Within PET-MAD-S 1.6 (machine-learned potential), C1 Pb1 Y3 (space group Pm-3m) is found to have a bulk modulus B of 81 GPa.
Within PET-OMat-S (machine-learned potential), Rh1 Sc4 Zr1 (space group C2/m) is found to have a bulk modulus B of 70 GPa.
Bi2 In4 S7 Se1 (space group Cm) was studied in SevenNet-0 (machine-learned potential), where its bulk modulus B equals 49 GPa.
Within PET-MAD-S 1.6+D3(BJ) (machine-learned potential), Ag3 Cd2 Cu1 Ge2 Se4 Te4 (space group P1) is found to have a bulk modulus B of 47 GPa.
Within rVV10, Hf3 S5 Te1 (space group P31m) is found to have a bulk modulus B of 33 GPa.
TiV3Mo4Pd4 (space group I4mm) was studied in GGA-PBEsol, where its bulk modulus B equals 222 GPa.
Within PET-OMat-S (machine-learned potential), YRuSn2 (space group Cmcm) is found to have a bulk modulus B of 94 GPa.
Within SevenNet-0 (machine-learned potential), Cu2 Mg1 Sr1 Zn2 (space group P-3m1) is found to have a bulk modulus B of 48 GPa.
Within MACE-MPA-0 (machine-learned potential), Al2 Co1 Nb4 Ni5 (space group Amm2) is found to have a bulk modulus B of 179 GPa.
O10 Sn3 Zn2 Zr1 (space group Cm) was studied in GGA-PBEsol, where its bulk modulus B equals 150 GPa.
Within PET-OMat-S (machine-learned potential), Al5 Ir4 Ta1 (space group P4/mmm) is found to have a bulk modulus B of 207 GPa.
Ge4 Nb4 Pd1 Pt3 (space group Pm) was studied in r²SCAN, where its bulk modulus B equals 201 GPa.
Within GGA-PBEsol, K2 Rb1 Sb3 Sn1 (space group Cm) is found to have a bulk modulus B of 19 GPa.
Within MACE-MPA-0 (machine-learned potential), In2 Ir1 Sr2 (space group C2/m) is found to have a bulk modulus B of 38 GPa.
Within GGA-PBEsol, Mg5Pd (space group P4/mmm) is found to have a bulk modulus B of 47 GPa.
La1 Mg2 Pt2 (space group I4/mmm) was studied in SevenNet-l3i5 (machine-learned potential), where its bulk modulus B equals 82 GPa.
TaTi2Si3 (space group P2/m) was studied in GGA-PBEsol, where its bulk modulus B equals 153 GPa.
Within PET-MAD-S 1.6 (machine-learned potential), Cd1 Mg1 Te4 Zn2 (space group P3m1) is found to have a bulk modulus B of 41 GPa.
Ba1 Bi1 O6 Rh1 (space group P312) was studied in SevenNet-l3i5 (machine-learned potential), where its bulk modulus B equals 72 GPa.
Ge4 Ni4 Ti3 Zr1 (space group P-43m) was studied in HSE, where its bulk modulus B equals 160 GPa.
As3 Bi1 Na4 Rb8 (space group Imm2) was studied in MACE-MPA-0 (machine-learned potential), where its bulk modulus B equals 10 GPa.
Ga1 Ni1 Sc2 (space group P4/mmm) was studied in PET-OMat-S (machine-learned potential), where its bulk modulus B equals 92 GPa.
Within GGA-PBEsol, Ca1 Hf1 O8 V2 (space group I-4m2) is found to have a bulk modulus B of 150 GPa.
Hf2Au2In (space group P42/mnm) was studied in PET-OMat-S (machine-learned potential), where its bulk modulus B equals 129 GPa.
Ag1 S2 Y1 (space group P3m1) was studied in HSE, where its bulk modulus B equals 62 GPa.
Mn4 Rh1 Ta5 (space group P4/mmm) was studied in GGA-PBEsol, where its bulk modulus B equals 257 GPa.
FeIr2Co4 (space group Amm2) was studied in SevenNet-0 (machine-learned potential), where its bulk modulus B equals 224 GPa.
As1 Sb1 Te3 (space group Pnma) was studied in rVV10, where its bulk modulus B equals 29 GPa.
Ir1 Mo2 Re1 Ta4 (space group Pmmm) was studied in HSE, where its bulk modulus B equals 277 GPa.
Within MACE-MPA-0 (machine-learned potential), Ca5 O6 Sr1 (space group C2/m) is found to have a bulk modulus B of 104 GPa.
Within rVV10, Mg2NiBr6 (space group C2/m) is found to have a bulk modulus B of 24 GPa.
Within r²SCAN, La8 P4 S2 Se1 (space group C2/m) is found to have a bulk modulus B of 69 GPa.